Ni3Cu2Ga (Cmmm), (100) surface, 7.3 Å film by DFT-r2SCAN → workfunction 4.83 eV
Pt2AgS4 (I41/amd), Cl substituting for S, 1 in 16 by HSE12s → electronic DOS in a window of about ±0.4 eV centered on the Fermi energy 0.165 states/eV per atom
VRh₃ (Pm3̄m, cubic), Fe_V, dopant: Fe, 12.5% by DFT-PBEsol → electronic DOS in a window of about ±0.4 eV centered on the Fermi energy 0.777 states/eV per atom, degree of spin polarisation around E_F 5.28 %, net spin magnetisation per cell 4.142 μ_B, maximum site-projected spin moment 3.114 μ_B
KH₃Cu₂Se₂O₁₀ (C2/m, monoclinic) by PBEsol0 (remark: doubtful) → calculated max. energy gap near E_F 4.543 eV
TaPd₉Zn₂ (P4/mmm, tetragonal) by PBEsol+DMFT → maximum PM-phase persistent d-shell moment 0.038 μ_B, maximum short-time (τ = 0) d-shell moment 0.763 μ_B
Ca₃Pd₉B₂Ge (P3̄, trigonal), Cd_Ca (12-fold site), sublattice concentration 1/9 by DFT-HSE06 → electronic DOS in a window of about ±0.4 eV centered on the Fermi energy 0.277 states/eV per atom
CaZn₂GaAl(100) surface (Imm2, orthorhombic), film thickness 12.2 Å by DFT-r2SCAN → workfunction 4.01 eV
Ag4SnSiS2Te4 (Cm) by r²SCAN+D3(BJ) → hole effective mass m_h* harmonically averaged over directions 0.796 m_0, optical transition energy (median) 3.490 eV
LaRhGe(110) surface (C2/m, monoclinic), film thickness 8.2 Å by WC → workfunction 3.79 eV
In₂GaAl₅N₈ (Cm, monoclinic), neutral v_N (site 7 of 8), 32-site supercell, all Δμ = 0 relative to the elemental phases by DFT-HSE06 (remark: doubtful: it includes the strain energy of another functional's geometry) → energy of formation 4.32 eV
HfCoGe (P4/nmm), neutral Ge vacancy, 24-atom cell, from the pure elements by DFT-PBEsol → energy of formation 3.55 eV
BaCaAs₂(112̄0) surface (P6̄m2, hexagonal), film thickness 7.1 Å by TASK (remark: doubtful) → workfunction 2.21 eV
LaPt₄CuGa₂ (R3̄m, rhombohedral), Si_Ga, sublattice concentration 1/8 by PET-MAD-S 1.6 (machine-learned potential) → ΔE_sub -0.09 eV
CaLu₂O₄ (Cmcm, orthorhombic) by mBEEF (remark: doubtful: it includes the strain energy of another functional's geometry) → ΔH_f -3.61 eV atom⁻¹
Ta₂PdAl₃(101̄0) surface (P6₃/mmc, hexagonal), film thickness 4.5 Å by HISS (remark: doubtful: it includes the strain energy of another functional's geometry) → surface energy γ 2.45 J m⁻²
strontium phosphide(101̄0) surface (P3̄m1, trigonal), film thickness 17.6 Å by DFT-r2SCAN → surface energy γ 1.18 J m⁻²
La₅Si₃O (Fmmm, orthorhombic), S_O, sublattice concentration 1/4 by r²SCAN+D3(BJ)-ATM → ΔE_sub 2.81 eV
L12 Pd₃Cu by MEAM (force field) → incompressibility 185 GPa
MnPt₂Sn₄ (R3̄m, rhombohedral), Co_Pt, sublattice concentration 1/8 by DFT-HSE06 → electronic DOS in a window of about ±0.4 eV centered on the Fermi energy 0.299 states/eV per atom, degree of spin polarisation around E_F 0.63 %, net spin magnetisation per cell 16.59 μ_B, maximum site-projected spin moment 4.286 μ_B
Pt₃Pd₄Au (C2/m, monoclinic), neutral Au_Pd (next to 3 Au, 4 Pd and 5 Pt), cell size N_atoms = 32 by DFT-HSE06 → electronic DOS in a window of about ±0.4 eV centered on the Fermi energy 1.032 states/eV per atom
Ti₂Fe₃Sb₂(112̄0) surface (R3m, rhombohedral), film thickness 10.4 Å by DFT-r2SCAN → surface energy γ 1.97 J m⁻²
Cu₈Si(100) surface (I4/mmm, tetragonal), film thickness 15.0 Å by DFT (LDA) → workfunction 4.53 eV
Pt₃CuAl₂(110) surface (P4/mmm, tetragonal), film thickness 4.0 Å by HSE12s+SOC → workfunction 4.78 eV
Fe5Ni3B4 (Amm2) by optPBE-vdW → magnetic moment per atom 0.72 Bohr magnetons per atom
Ge2Si2C (Imm2) by DFT-PBEsol (remark: doubtful: it relaxed to a cell whose proportions differ from the given one's by over 8%) → electronic DOS in a window of about ±0.4 eV centered on the Fermi energy 0.133 states/eV per atom
Y₂HfAs₃ (C2/m, monoclinic) by DFT-r2SCAN → a-axis lattice constant 6.919 angstrom, unit-cell edge length b 3.995 angstrom, unit cell dimension c 9.851 angstrom, ρ 7.087 g/cm3, mean nearest-neighbor separation 2.805 angstrom, average distance from As to its 6 nearest neighbors 2.833 angstrom
SrPtSb(112̄0) surface (P6̄m2, hexagonal), film thickness 4.5 Å by DFT-HSE06 → workfunction 3.97 eV
beryllium diphosphide (P2₁/c, monoclinic) by DFT-r2SCAN → a-axis lattice constant 8.194 angstrom, unit-cell edge length b 6.888 angstrom, unit cell dimension c 7.084 angstrom
SrBe₂PAs(100) surface (I4mm, tetragonal), film thickness 5.6 Å by SevenNet-l3i5 (machine-learned potential) (remark: doubtful: the cells may differ in a second way, such as a distortion that only some of them made, so their differences needn't come from the stated change) → surface energy γ 0.66 J m⁻²
CdCo₂F₆(101̄0) surface (P3̄1m, trigonal), film thickness 9.0 Å by MACE-MPA-0 (machine-learned potential) → surface energy γ 0.62 J m⁻²
CaAuAl₂(001) surface (Cmcm, orthorhombic), film thickness 3.5 Å by HSEsol → calculated electronic band gap 0.00 eV
Ta3TiV6W2 (R3m) by DFT-r2SCAN → electronic DOS in a window of about ±0.4 eV centered on the Fermi energy 1.071 states/eV per atom, excess enthalpy over a mechanical mixture of R3̄m Ta₂V₃W and R3̄m Ti₂V₃W 1.891 meV/atom